Computed values

Within r²SCAN+U, Ca2CeVO6 (space group P21/c, No. 14) is found to have an average QTAIM charge of Ca of 1.59 e, an average QTAIM charge of Ce of 2.31 e, an average QTAIM charge of V of 2.24 e and an average QTAIM charge of O of -1.29 e.